According to HSE06, palmierite-type Ba3Nb2O8 (space group R-3m) (+0.5% biaxial strain in the (0001) plane) has a computed smallest direct gap of 6.219 eV.

According to evGW@r2SCAN, Li8SnGeO8 (space group Amm2) (+4.5% shear strain between [010] and [001]) has a computed smallest direct gap of 6.787 eV and a median energy of the optical transitions of 13.61 eV.

At the mTASK level, CTe$_{2}$ (space group Pa$\bar{3}$) (2 GPa) shows a computed smallest direct gap of 1.532 eV.

At the evGW@r2SCAN level, Zn2BiSbO6 (space group R-3) shows a computed smallest direct gap of 4.365 eV and a median energy of the optical transitions of 9.217 eV.